First-principles data

Formula & Case & Functional & Remark & Absolute IR intensity A per cell (E-field perpendicular to the surface) [km/mol] \\
\hline
(0001) surface of β-Si3N4 bearing 6.0 NH2 and 6.0 NH per square nanometer & band of the symmetric N-C stretch of CH3 bonded to N (2 modes per cell) at the reacting site before the step N-Hf(NH2)(NMe2)2* + NH3 → N-Hf(NH2)2(NMe2)* + HNMe2 (earlier: Hf(NMe2)4 binds at N-H and loses NMe2 as HNMe2, then NH3 replaces the grafted group's NMe2 with NH2, releasing HNMe2), simulation cell of 1.5 nm² & rev-vdW-DF2 & not checked against measurements & 0.7 \\